Computed values

Within MACE-MPA-0 (machine-learned potential), Nb4As2O [P-6m2, no. 187] is found to have a Hill-averaged shear modulus GH of 25.01 GPa, a VRH Young's modulus of 70.61 GPa, an elastic stiffness c11 of 154.8 GPa, an elastic stiffness c12 of 129.3 GPa, an elastic stiffness c13 of 114.7 GPa and an elastic stiffness c33 of 171.8 GPa.
BiCsO3 [Pm-3m, no. 221] (at the lattice parameters of RbBiO3) was studied in LDA, where its Hill-averaged shear modulus GH equals 77.90 GPa, its VRH Young's modulus equals 192.3 GPa, its elastic stiffness c11 equals 252.6 GPa, its elastic stiffness c12 equals 54.39 GPa, its elastic stiffness c44 equals 66.27 GPa and its Poisson's ratio from the Hill-averaged bulk and shear moduli equals 0.234.
YAlN2 [P3m1] was studied in PET-OMat-S (machine-learned potential), where its Hill-averaged shear modulus GH equals 41.02 GPa, its VRH Young's modulus equals 111.3 GPa, its elastic stiffness c11 equals 181.8 GPa, its elastic stiffness c12 equals 94.22 GPa, its elastic stiffness c13 equals 103.6 GPa and its elastic stiffness c33 equals 197.6 GPa.
Within SevenNet-l3i5 (machine-learned potential), TaHfCSi [R3m, no. 160] is found to have a Hill-averaged shear modulus GH of 78.49 GPa, a VRH Young's modulus of 204.4 GPa, an elastic stiffness c11 of 265.0 GPa, an elastic stiffness c12 of 96.65 GPa, an elastic stiffness c13 of 140.8 GPa and an elastic stiffness c33 of 270.1 GPa.
Within PET-OMat-S (machine-learned potential), copper antimony disulfide [R-3m, no. 166] is found to have a Hill-averaged shear modulus GH of 8.76 GPa, a VRH Young's modulus of 25.26 GPa, an elastic stiffness c11 of 94.34 GPa, an elastic stiffness c12 of 67.80 GPa, an elastic stiffness c13 of 58.92 GPa and an elastic stiffness c33 of 95.14 GPa.
AgWK2Br6 [Fm-3m, no. 225] was studied in PET-OMat-S (machine-learned potential), where its Hill-averaged shear modulus GH equals 6.87 GPa, its VRH Young's modulus equals 18.83 GPa, its elastic stiffness c11 equals 35.93 GPa, its elastic stiffness c12 equals 18.23 GPa, its elastic stiffness c44 equals 5.80 GPa and its Poisson's ratio from the Hill-averaged bulk and shear moduli equals 0.370.
zinc silicon nitride [P3m1, no. 156] was studied in CHGNet 0.3.0 (machine-learned potential), where its Hill-averaged shear modulus GH equals 48.47 GPa, its VRH Young's modulus equals 131.4 GPa, its elastic stiffness c11 equals 208.4 GPa, its elastic stiffness c12 equals 143.1 GPa, its elastic stiffness c13 equals 91.51 GPa and its elastic stiffness c33 equals 300.7 GPa.
Within PET-OMAD-S (machine-learned potential), LiCu2Lu [Fm-3m, no. 225] is found to have a Hill-averaged shear modulus GH of 5.81 GPa, a VRH Young's modulus of 16.94 GPa, an elastic stiffness c11 of 73.72 GPa, an elastic stiffness c12 of 64.84 GPa, an elastic stiffness c44 of 6.95 GPa and a Poisson's ratio from the Hill-averaged bulk and shear moduli of 0.458.
Within MACE-MPA-0 (machine-learned potential), ordered NbSe0.5S0.5 [P-6m2, no. 187] is found to have a Hill-averaged shear modulus GH of 84.73 GPa, a VRH Young's modulus of 220.5 GPa, an elastic stiffness c11 of 257.7 GPa, an elastic stiffness c12 of 126.6 GPa, an elastic stiffness c13 of 148.7 GPa and an elastic stiffness c33 of 316.3 GPa.
wurtzite zinc selenide was studied in PBEsol, where its Hill-averaged shear modulus GH equals 28.10 GPa, its VRH Young's modulus equals 73.76 GPa, its elastic stiffness c11 equals 105.7 GPa, its elastic stiffness c12 equals 50.55 GPa and its elastic stiffness c13 equals 38.21 GPa. Measurements on ZnSe (F-43m) find a shear modulus of 29.1 GPa and a Young's modulus of 70.3 GPa (polycrystal, CVD).
ordered Zr0.5Ti0.5N [P4/mmm, no. 123] was studied in SevenNet-0 (machine-learned potential), where its Hill-averaged shear modulus GH equals 115.0 GPa, its VRH Young's modulus equals 302.1 GPa, its elastic stiffness c11 equals 417.8 GPa, its elastic stiffness c12 equals 272.2 GPa, its elastic stiffness c13 equals 125.4 GPa and its elastic stiffness c33 equals 550.5 GPa.
GaScCu2O4 [P-3m1, no. 164] was studied in PBE, where its Hill-averaged shear modulus GH equals 48.68 GPa, its VRH Young's modulus equals 130.7 GPa, its elastic stiffness c11 equals 198.5 GPa, its elastic stiffness c12 equals 73.34 GPa and its elastic stiffness c13 equals 93.35 GPa.